BaGa<sub>2</sub>O<sub>4</sub> (barium gallate) in Fd-3m, No. 227 was studied in LMBJ, where its orientationally averaged effective hole mass (harmonic average) equals 2.391 m0.
In<sub>3</sub>GaS<sub>6</sub> in R3, No. 146 was studied in r2SCAN+D3(BJ)-ATM, where its orientationally averaged effective hole mass (harmonic average) equals 0.684 m0.
Within r2SCAN+D3(BJ)-ATM, Zn<sub>4</sub>SiGeO<sub>8</sub> in F-43m, No. 216 is found to have an orientationally averaged effective hole mass (harmonic average) of 1.199 m0, a highest Gamma-point phonon wavenumber of the calculated cell of 803.2 cm-1 and an E<sub>mix</sub> (ref. Zn<sub>2</sub>GeO<sub>4</sub> and Zn<sub>2</sub>SiO<sub>4</sub>, both Fd-3m) of 3.595 meV per atom.
Within GGA-PBEsol, AgZnVS2O2 in C2 is found to have an orientationally averaged effective hole mass (harmonic average) of 0.773 m0, a highest Gamma-point phonon wavenumber of the calculated cell of 822.4 cm-1 and an E<sub>mix</sub> (ref. AgZnVO<sub>4</sub> and AgZnVS<sub>4</sub>, both I-4) of -6.147 meV per atom.
Within optPBE-vdW, Be<sub>2</sub>ZnCdTe<sub>4</sub> in Pm, No. 6 (remark: doubtful) is found to have an orientationally averaged effective hole mass (harmonic average) of 0.318 m0.
TiSiO<sub>4</sub> (titanium orthosilicate) in Pmc2<sub>1</sub>, No. 26 was studied in mTASK, where its orientationally averaged effective hole mass (harmonic average) equals 3.289 m0.
Sn<sub>2</sub>TeS<sub>6</sub> in P-31m, No. 162 was studied in MS0, where its orientationally averaged effective hole mass (harmonic average) equals 1.355 m0.
K<sub>2</sub>CsSbO<sub>4</sub> in I-4, No. 82 was studied in DFT-LDA (remark: doubtful), where its orientationally averaged effective hole mass (harmonic average) equals 2.198 m0.